Simulation summary

Formula; System; Functional; Remark; Shift of the onset of the O K-edge absorption (relative to the same atom without the defect) [eV]; Shift of the centroid of the O K-edge absorption (relative to the same atom without the defect) [eV]
In-Ga-Zn oxide (amorphous, 1:1:4 metal atomic ratio); "O atom (neighbours Zn at 1.96 Å (which has 4 O), Zn at 2.04 Å (4 O), Zn at 2.05 Å (4 O), In at 2.14 Å (5 O); 2.43 Å from the defect) at an O vacancy (charge +2; the missing O was bonded to 1 In and 3 Zn; nearest metals Zn at 1.8 Å, Zn at 2.0 Å, Zn at 2.2 Å, In at 2.4 Å and Ga at 3.5 Å)"; r2SCAN with half a core hole; "such values missed their lab check; a learned potential made the glass"; -0.59; -0.03
a-In-Zn-O (cation ratio In:Zn = 1:2); "O atom (neighbours Zn at 1.88 Å (which has 3 O), In at 2.16 Å (5 O), In at 2.23 Å (6 O), In at 2.51 Å (6 O); 2.62 Å from the defect) at an O vacancy (charge +2; the missing O was bonded to 2 In and 2 Zn; nearest metals In at 2.2 Å, Zn at 2.3 Å, Zn at 2.4 Å, In at 2.6 Å and Zn at 3.4 Å)"; LAK with a full core hole on r2SCAN geometries; "such values missed their lab check; a learned potential made the glass; includes a lasting rearrangement of the glass"; -0.44; -0.20
In-Ga-Zn oxide (amorphous, 3:2:1 metal atomic ratio); "O atom (of a hydroxyl; neighbours Ga at 1.97 Å (which has 5 O), In at 2.22 Å (6 O), In at 2.47 Å (6 O); H at 0.975 Å; 0.97 Å from the defect) at interstitial H (charge +1; as a hydroxyl; nearest metals Ga at 2.4 Å, In at 2.6 Å, Ga at 2.7 Å, Ga at 2.7 Å and In at 3.2 Å)"; r2SCAN with a full core hole; "such values missed their lab check; a learned potential made the glass"; 2.21; 0.89
amorphous In-Ga-Zn oxide (In:Ga:Zn = 2:3:1); "O atom (neighbours Ga at 1.82 Å (which has 5 O), Ga at 1.86 Å (5 O), In at 2.07 Å (5 O); 3.01 Å from the defect) at an O vacancy (charge 0; the missing O was bonded to 1 In and 2 Ga; nearest metals Ga at 1.6 Å, Ga at 1.6 Å, In at 2.3 Å, Ga at 3.5 Å and Ga at 3.8 Å)"; r2SCAN with half a core hole; "such values missed their lab check; a learned potential made the glass"; -1.12; -0.17
amorphous In-Ga-Zn oxide (In:Ga:Zn = 2:1:3); "O atom (neighbours Ga at 2.01 Å (which has 4 O), Ga at 2.01 Å (4 O), Zn at 2.06 Å (4 O), Zn at 2.14 Å (4 O); 2.21 Å from the defect) at an O vacancy (charge +2; the missing O was bonded to 1 In, 1 Ga and 2 Zn; nearest metals Zn at 2.1 Å, Zn at 2.2 Å, In at 2.4 Å, Ga at 2.5 Å and In at 3.0 Å)"; r2SCAN with half a core hole; "such values missed their lab check; a learned potential made the glass"; -0.20; -0.57